hexagonal K1 Ta1 Te2 (P63/mmc), temperature: 600, bands: hse06 by Boltzmann transport at a constant relaxation time (r2SCAN's bands fitted to HSE06's, with spin-orbit coupling) => undoped Seebeck coefficient at 600 K 81 μV/K